Computed values

Calculations on the band of the antisymmetric Si-C stretch of CH3 bonded to Si (mixed with the motion of the slab's own bonds; rock of CH3 bonded to Si; 2 modes per cell) at the reacting site before the step O-SiMe3* + AlMe3 → O-AlMe2* + SiMe4 (earlier: SiMe3(NMe2) binds at O-H and loses NMe2 as HNMe2) on α-cristobalite SiO2(101) with 4.9 single silanols per nm² (1.6 nm² cell) with r2SCAN+rVV10 (remark: less sure, as it couples to atoms that were held) yield a weight of the assigned motion in the band of 27 %.